Calculated properties

La₂Pd₂In (Cmmm, no. 65) | r²SCAN | average volume per atom: 25 A^3/atom
La₄Cu₃Ag (Pmm2, no. 25) | r²SCAN | free-carrier plasma frequency: 3.17 eV | root-mean-square Fermi velocity: 3.57 ×10⁵ m/s | λ × ρ0: 19.0 ×10⁻¹⁶ Ω m² | lowest plasma frequency ωp: 2.57 eV | maximum plasma energy ħω_p: 3.53 eV | best-axis ρλ: 16.1 ×10⁻¹⁶ Ω m²
Ba₂InTeO₆ (Fm-3m, no. 225) | r²SCAN | free-carrier plasma frequency: 3.18 eV | root-mean-square Fermi velocity: 7.51 ×10⁵ m/s | λ × ρ0: 37.7 ×10⁻¹⁶ Ω m²
NbVO₄ (I4₁md, no. 109) | HSE | computed E_gap: 2.4 eV
CaPd₂GaGe (P4/nmm, no. 129) | r²SCAN | imaginary part of the dielectric constant due to interband transitions at 3 eV: 4.6 | imaginary part of the dielectric constant due to interband transitions at 5 eV: 5.9
IrI₄ (C2/m, no. 12) | HSE | computed E_gap: 2.2 eV
Sc₂Se₃ (R-3, no. 148) | r²SCAN | valence-band hole effective mass within the ab plane: 0.38 m0 | hole effective mass along the c axis: 1.3 m0
CaCu₃Mn₃RuO₁₂ (R-3, no. 148) | r2SCAN+U | Ca 3d partial density of states at the Fermi level per eV per Ca atom: 0.018 | Cu 3d partial density of states at the Fermi level per eV per Cu atom: 0.044 | Mn 3d partial density of states at the Fermi level per eV per Mn atom: 0.35 | Ru 4d partial density of states at the Fermi level per eV per Ru atom: 1.32 | O 2p partial density of states at the Fermi level per eV per O atom: 0.099
La2Pd4Sn3Sb (P-4m2) | r²SCAN | Vzz(La): -2.34 ×10²¹ V/m² | EFG asymmetry parameter η at the La site: 0.92 | abs(CQ) for La: 11.6 MHz | highest pure quadrupole resonance frequency of lanthanum: 2.27 MHz | Vzz(Sb): -16.7 ×10²¹ V/m² | EFG asymmetry parameter η at the Sb site: 0.00
Sc₈PTe₄S₃ (R-3m, no. 166) | r²SCAN | unscreened Drude plasma energy: 2.72 eV | smallest principal value of unscreened ħω_p: 1.54 eV | lowest-energy plasmon: 17.83 eV | solar energy absorption of an opaque layer: 54 % | daylight transmittance of a 10 nm film: 43 % | hyperbolic spectral bandwidth Δ(ħω): 0.57 eV
C₁₈H₁₄N₄OS (P2₁, no. 4) | r2SCAN+rVV10 | average volume per atom: 10 A^3/atom
La₃Fe₂Ga₉ (Immm, no. 71) | r²SCAN | average QTAIM atomic volume of La: 22.1 Å³ | average QTAIM atomic volume of Fe: 15.7 Å³ | average QTAIM atomic volume of Ga: 19.6 Å³
Re2TeSe2S (P-1) | r2SCAN+rVV10 | number of electrons in occupied 5d states per Re atom: 5.7 | mean energy of the filled rhenium 5d states measured from the valence band edge: -3.13 eV | number of electrons in occupied 5s states per Te atom: 1.8 | mean energy of the filled tellurium 5s states measured from the valence band edge: -11.39 eV | number of electrons in occupied 5p states per Te atom: 4.0 | mean energy of the filled tellurium 5p states measured from the valence band edge: -3.20 eV
MgCuIn₂ (Cmcm, no. 63) | r²SCAN | Vzz(Mg): -1.20 ×10²¹ V/m² | EFG asymmetry parameter η at the Mg site: 0.93 | abs(CQ) for Mg: 5.79 MHz | highest pure quadrupole resonance frequency of magnesium: 1.55 MHz | Vzz(Cu): -0.50 ×10²¹ V/m² | EFG asymmetry parameter η at the Cu site: 0.81
Au₄GaSn (C2/m, no. 12) | r²SCAN | calculated density: 14.3 g/cc
Ba2Au6Ga (P-3m1) | r²SCAN | unscreened Drude plasma energy: 4.39 eV | smallest principal value of unscreened ħω_p: 3.95 eV | lowest-energy plasmon: 10.25 eV | −ε′/ε″ (633 nm): 0.18 | solar energy absorption of an opaque layer: 39 % | daylight transmittance of a 10 nm film: 27 %
Pd₄Sb (I4/m, no. 87) | r²SCAN | calculated density: 11.4 g/cc
C₁₇H₁₃BrO₂Se (P-1, no. 2) | r2SCAN+rVV10 shifted to the HSE06 gap | index of refraction at 589 nm along a principal axis tilted 33° from a: 1.80 | principal refractive index at 589 nm (29° from b): 1.96 | n (λ = 589 nm, E at 4° to c): 2.12
La₃Ag₂Al (P-3m1, no. 164) | r²SCAN | enthalpy of formation: -0.3 eV per atom
Sr₄Ir₂In₃ (C2/m, no. 12) | r²SCAN | Sr 4d partial density of states at the Fermi level per eV per Sr atom: 0.45 | Ir 5d partial density of states at the Fermi level per eV per Ir atom: 0.50 | In 5s partial density of states at the Fermi level per eV per In atom: 0.037 | In 5p partial density of states at the Fermi level per eV per In atom: 0.53
V2Ir3Pt (Cmmm) | r²SCAN | resistivity–mean free path product along the worst axis: 13.0 ×10⁻¹⁶ Ω m² | current spin polarisation P: 18 %
TiCo₂Pd (P4/mmm, no. 123) | r²SCAN | optical absorption per unit volume of a small spherical particle in water between 400 and 700 nm: 7.8 μm²/μm³ | optical absorption per unit volume of a small spherical particle in water between 700 and 1350 nm: 2.5 μm²/μm³
Cu₆Au₂Zn (C2/m, no. 12) | r²SCAN | number of electrons in occupied 3d states per Cu atom: 9.8 | barycentre of the filled part of the Cu 3d band referenced to the Fermi energy: -2.90 eV | number of electrons in occupied 5d states per Au atom: 9.8 | barycentre of the filled part of the Au 5d band referenced to the Fermi energy: -4.88 eV | number of electrons in occupied 3d states per Zn atom: 10 | barycentre of the filled part of the Zn 3d band referenced to the Fermi energy: -7.68 eV
NbMnSn₄ (P6₂22, no. 180) | r²SCAN | enthalpy of formation: -0.1 eV per atom